Computed values

methylated a-SiO2 (SiOCH model) with 2.8 Si-CH3 and 1.4 OH per nm², reaction O-H* + Mo(NMe2)4 → O-Mo(NMe2)3* + HNMe2 (Mo(NMe2)4 = tetrakis(dimethylamido)molybdenum), in-plane cell area 1.45 nm², pressure of the gas 10 Pa; transition-state theory on optB88-vdW//r2SCAN+rVV10 (remark: r2SCAN+rVV10 missed its lab check on sticking probabilities; its electronic state is in doubt; one patch of a glass that a learned potential made; the slab may have a lower form); log10 of the site-normalized net reaction rate in s⁻¹ at 150 °C, with competing channels neglected: 4.2; log10 of the site-normalized net reaction rate in s⁻¹ at 250 °C, with competing channels neglected: 4.1; log10 of the site-normalized net reaction rate in s⁻¹ at 350 °C, with competing channels neglected: 4.1; log10 of the site-normalized net reaction rate in s⁻¹ at 450 °C, with competing channels neglected: 4.0
initially clean Pt(111) after adsorption of 15.0 O atoms per nm², reaction 1/2 O2(g) → O(surface), 0.80 nm² slab cell; r2SCAN+rVV10 (remark: this method missed its lab check; a rebuilt layer, which a real surface needn't reach; r2SCAN+rVV10's magnetism here may be an artefact); coverage-averaged reaction energy, 0 → this coverage: -0.91 eV; average reaction energy from 11.2 per nm² to this coverage: -0.63 eV
Si(111), with one H on each top Si atom, band of the antisymmetric deformation of CH3 bonded to C (mixed with the scissor of CH2 bonded to C and N; 7 modes per cell) at the reacting site after the step Si-H* + Hf(NEtMe)4 → Si-Hf(NEtMe)3* + HNEtMe, 1.2 nm² cell; r2SCAN+rVV10 (remark: the product may have lower forms); lowest harmonic frequency in the band: 1466 cm-1; harmonic vibrational frequency of the band's highest mode: 1490 cm-1
neutral Ne atom interacting with a neutral Pb atom in vacuum, state: lowest found, energy reference: free atoms; scalar-relativistic PBE0 (remark: not checked against measurements; lacks spin-orbit coupling, which matters here); two-body interaction energy at 1.5 Å separation: 12.14 eV; two-body interaction energy at 1.6 Å separation: 7.989 eV; two-body interaction energy at 1.8 Å separation: 3.517 eV; two-body interaction energy at 2 Å separation: 1.559 eV; two-body interaction energy at 2.2 Å separation: 0.682 eV; two-body interaction energy at 2.4 Å separation: 0.287 eV
H at an interstitial site in amorphous In-Ga-Zn oxide (In:Ga:Zn = 1:3:2 at. ratio); HISS (remark: a learned potential made the glass; not checked against measurements; in r2SCAN it would probably ionise first at some sites); lowest single-hop barrier, standard deviation over sites (q = -1, H moves among the metals): 0.40 eV
single Cr atom on suspended single-layer InSe with one V_Se in the top face, adsorption minimum, atom coming from beneath the sheet; r2SCAN+rVV10; atoms-in-molecules (AIM) charge on Cr: 0.83 e; Hirshfeld magnetic moment of Cr: 3.98 Bohr magnetons; M_tot: 4 Bohr magnetons; minimum Cr–Se separation: 2.44 Å; minimum Cr–In separation: 2.64 Å
Gd in place of Hf at the 180° domain wall on (100) in polar orthorhombic (Pca21) Hf0.5Zr0.5O2, with the tetragonal pattern kept and the polar layers in register, cations ordered in planes that alternate along c, charge -1, defect at (0, 0, 0) of the non-polar parent's cell, one defect per 51 Å² of wall; PBEsol on r2SCAN+rVV10 geometries (remark: not checked against measurements; the two domains differ here, though by symmetry they shouldn't; the fixed cell favours places midway through a step; uncorrected for its images' field, which can attract the wall); binding energy of the defect to the domain wall, positive for attraction: -0.010 eV
N2O adsorbed on bare monoclinic HfO2(-111), coverage 0.76 per nm², intact; r2SCAN+rVV10; net QTAIM charge of the adsorbate: 0.00 e; vacuum energy level shift on adsorption: -0.24 eV
Ir(CH2CHCH2)3 dissociation into Ir(CH2CHCH2)2 and CH2CHCH2 on the Si-terminated (011) surface of IrSi (lattice axes b < a < c); rev-vdW-DF2 (remark: this method puts whole depositions too far uphill); reaction energy with each species adsorbed separately: -1.81 eV
hydroxylated α-Al2O3(0001), with 15.3 bridging OH per nm², band of the O-H stretch of hydrogen-bonded OH bonded to two Al (the 2nd highest in wavenumber of 4 such; 3 modes per cell) at the reacting site before the step O-H* + O-MoF5* → (O)2MoF4* + HF (earlier: MoF6 binds at O-H and loses F as HF), 1.4 nm² cell; rev-vdW-DF2 (remark: not checked against measurements); per-cell infrared absorption intensity for light polarized normal to the surface: 80 km/mol
ZnO (wurtzite), Hf content 2.08% of cation sites, compensating cation vacancies 2.08% of cation sites, zero stress, single Zn46HfO48 SQS, monodomain state; r2SCAN+rVV10 (remark: not checked against measurements); stiffness matrix element C11: 199 GPa; stiffness matrix element C12: 127 GPa; stiffness matrix element C13: 107 GPa; stiffness matrix element C33: 186 GPa; stiffness matrix element C44: 36 GPa
anatase TiO2 with 1 Hf for Ti in 8 formula units, (001) film at -2% biaxial strain, space group P-42m; GGA-PBEsol (remark: not checked against measurements; its symmetry isn't settled); ΔE_strain relative to the unstrained structure: 24.2 meV per formula unit; average in-plane stress (tensile positive): -5.5 GPa
wurtzite GaN with La on 8.33% of the cation sites, (0001) film at -1% biaxial strain, one quasi-random Ga44La4N48 cell, single domain; DFT-LDA (remark: the same calculation in r2SCAN+rVV10 missed its lab check); substrate-clamped piezoelectric constant d33,f in the out-of-plane direction: 2.45 pm/V
gas-phase reaction [LiMe]2 → 2 LiMe; CCSD(T)//PBE0-D3(BJ); dissociation enthalpy (T = 298 K): 186.0 kJ mol⁻¹
the gas-phase dissociative electron attachment e⁻ + As(SiH3)3 → As(SiH3)2 + SiH3⁻; r2SCAN-D4//ωB97X-D3(BJ) (remark: not checked against measurements); thermodynamic threshold (T = 0 K): 1.44 eV
the reaction cyclo[C(CHC)CHCHCHCHCH]* + O* → cyclo[C(CHC)CHCCHCHCH]* + OH* on Ru(10-11); r2SCAN+rVV10//rev-vdW-DF2 (remark: the same calculation in rev-vdW-DF2 missed its lab check; close to its periodic image, so may depend on the cell's size); transition-state energy relative to the separately adsorbed reactants: 1.93 eV
gas-phase ion-pair formation e⁻ + Hdmamp → dmamp⁺ (rearranged) + H⁻ + e⁻, parent molecule: 1-dimethylamino-2-methyl-2-propanol, dmamp: 1-dimethylamino-2-methyl-2-propoxyl radical; B2GP-PLYP-D3(BJ)//ωB97X-D3(BJ) (remark: not checked against measurements); thermodynamic threshold (T = 0 K): 8.49 eV
wurtzite ZnO in P63mc, Sc on Zn's site, charge +1, no free-carrier scattering, 1e20 defects/cm³; r2SCAN + T-matrix and Boltzmann transport (remark: this method missed its lab check on dopants that give free carriers; the defect's scattering is probably a little low); lattice thermal conductivity perpendicular to the c axis at 300 K: 41.0 W m-1 K-1; c-axis lattice thermal conductivity κL at 300 K: 41.2 W m-1 K-1
AlRh in Pm-3m, antiphase boundary with (110) as its boundary plane, biaxial strain ε∥ = +2% (tensile), shift vector 1/2[1-11], after in-plane sliding from the ideal registry; PBEsol on r2SCAN geometries (remark: the same calculation in r2SCAN missed its lab check); fault energy per unit area: 736 mJ/m²
SiCl4 on clean TaC(100), adsorbed as the whole molecule, 0.78 per square nanometre; rev-vdW-DF2; d_min(Cl_ads-Ta_surf): 2.50 Å
gaseous PH(tBu)⁺, singlet, rearranged, cation of: (tert-butyl)hydridophosphorus; ωB97X-D3(BJ); Hirshfeld atomic charge of P: 0.39 e
alpha-Ti in P63/mmc, Re on Ti's site next to a vacancy of Ti, in the lowest form on its migration path; RPBE (remark: a rival form or path lies close; the same calculation in PBEsol missed its lab check); lowest eigenvalue of the elastic dipole tensor (positive for lattice expansion): -15.0 eV; intermediate eigenvalue of the elastic dipole tensor (positive for lattice expansion): -10.6 eV; maximum eigenvalue of the elastic dipole tensor Pij (positive = expansive): 2.3 eV
Pca2₁ HfO2 with Gd on 12.5% and Nb on 12.5% of the cation sites, zero external stress, random alloy modelled by one Hf24Gd4Nb4O64 SQS; r2SCAN+rVV10; εr^S (static, mean): 24.3; clamped static relative permittivity along a (long axis): 21.0; b-axis static k value at fixed strain: 26.5; static relative permittivity εr along the polar c-axis at constant strain: 25.3
amorphous In2O3, In atom (bonded to 5 O; 2.80 Å from the defect) at interstitial H (charge -1; as H on metal; nearest metals In at 1.9 Å, In at 2.0 Å, In at 2.8 Å, In at 2.8 Å and In at 3.1 Å); r²SCAN (remark: not checked against measurements; a learned potential made the glass; usually not the lowest form at this charge; includes a lasting rearrangement of the glass; without the cell's charged background, about 0.2 eV higher per unit of positive charge; with the core hole its sign may differ); initial-state In 1s core-level shift (CLS) from the mean In binding energy in the defect-free film: -0.11 eV; change in the atom's initial-state In 1s binding energy on introducing the defect: 0.03 eV